Q: What does DFT (PBE) give for YCu2BeSi in I4mm?
A: The formation energy is -0.41 eV per atom.

Q: What does r2SCAN+rVV10 give for RaSr2I6 in P-31m?
A: The formation energy is -1.92 eV per atom.

Task: estimate the r2SCAN meta-GGA result for AgRbF3 in No. 221.
Answer: density 5.05 g/cm³, cohesive energy 3.32 eV/atom and states at Fermi level 0.28 per eV per atom

Task: estimate the DFT (PBE) result for RbPrTe2 in R-3m.
Answer: density 4.91 g/cm³ and energy above competing phases -114 meV/atom

Task: estimate the rev-vdW-DF2 result for Lu2SbSe2I5 in No. 6.
Answer: magnetic moment 0.00 μB per atom

Q: What does r2SCAN+U give for Ca2MnVO6 in P21/c?
A: The formation energy is -2.75 eV per atom.

Q: What does DFT (PBE) give for BiTlSe2 in No. 166?
A: The computed band gap is 0.64 eV.

Q: What does r2SCAN+D3 give for HfTeSe in No. 156?
A: The formation energy is -1.26 eV per atom.

Q: What does r2SCAN+U give for Cs3NiO6 in No. 2?
A: The density is 4.06 g/cm³ and the energy above competing phases is 10 meV/atom.

Q: What does r2SCAN meta-GGA give for MgS2O6 in No. 14?
A: The volume is 13.0 Å³ per atom.

Q: What does r2SCAN meta-GGA give for ReOsO4 in No. 12?
A: The density is 11.39 g/cm³, the cohesive energy is 5.81 eV/atom and the states at Fermi level is 0.409 per eV per atom.

Task: estimate the r2SCAN, of the electrons alone result for LiLaC2N4 in No. 11.
Answer: refractive index 1.972 and birefringence 0.621

Q: What does DFT (PBE) give for AuCs3Te in No. 36?
A: The density is 4.27 g/cm³ and the cohesive energy is 2.22 eV/atom.

Task: estimate the r2SCAN meta-GGA result for Ni2MnVSb2 in No. 122.
Answer: volume 16.9 Å³ per atom

Q: What does DD-r2SCANH with spin-orbit coupling give for TaGaRa2O6 in No. 225?
A: The computed band gap is 6.06 eV.

Task: estimate the HSE06 hybrid DFT result for PdBa2O2 in No. 139.
Answer: computed band gap 1.32 eV